- Rb3Bi2V3O12 in C2/c: r²SCAN EST (electron) 0.78 eV, separation between the self-trapped electron level and the bottom of the conduction band 1.81 eV, self-trapping energy EST of an electron polaron on a metal or metalloid atom 0.78 eV
- Cu3ZnInSnO6 in C2: r²SCAN (remark: no self-trapped carrier was found) EST (electron) 0.00 eV
- BeWO4 in F-43m: r²SCAN EST (electron) 0.92 eV, separation between the self-trapped electron level and the bottom of the conduction band 2.37 eV, depth of the self-trapped electron level on W 2.37 eV
- Ti3O3N2 in Cmcm: r²SCAN (remark: no self-trapped carrier was found) EST (electron) 0.00 eV, self-trapping energy EST of an electron polaron on a metal or metalloid atom 0.00 eV
- Al3NbO4(PO4)2 in C2: r²SCAN EST (electron) 1.21 eV, separation between the self-trapped electron level and the bottom of the conduction band 2.45 eV, depth of the self-trapped electron level on Nb 2.45 eV
- CaHfO3 in R-3: r²SCAN EST (electron) 0.40 eV, separation between the self-trapped electron level and the bottom of the conduction band 1.44 eV, depth of the self-trapped electron level on Hf 1.44 eV
- RhVO4 in Cmcm: r²SCAN (remark: no self-trapped carrier was found) EST (electron) 0.00 eV
- Tl2MoO6 in P2/c: r²SCAN (remark: no self-trapped carrier was found) EST (electron) 0.00 eV
- Ruddlesden-Popper Sr2ZrO4: r²SCAN (remark: no self-trapped carrier was found) EST (electron) 0.00 eV, self-trapping energy EST of an electron polaron on a metal or metalloid atom 0.00 eV
- NaTlV2O4(PO4)2 in P-1: r²SCAN EST (electron) 0.62 eV, separation between the self-trapped electron level and the bottom of the conduction band 1.63 eV
- VO(AsO4) in Pnma: r²SCAN+rVV10 EST (electron) 0.49 eV, separation between the self-trapped electron level and the bottom of the conduction band 1.14 eV, self-trapping energy EST of an electron polaron on a metal or metalloid atom 0.49 eV
- ordered Cu2Cd0.5Zn0.5GeO4 in P2/c: r²SCAN (remark: no self-trapped carrier was found) EST (electron) 0.00 eV